First-principles data

Calculations on F diffusion along the Σ5 (310)[001] symmetric tilt grain boundary in fcc Cu with GGA-PBEsol (remark: the same calculation in r2SCAN missed its lab check) yield a migration energy of the F–vacancy pair on Cu sites along [001] of 0.66 eV, a migration energy of the F–vacancy pair on Cu sites along [1-30] of 0.86 eV, a F interstitial migration barrier along [001] of 0.33 eV and a F interstitial migration barrier along [1-30] of 0.88 eV.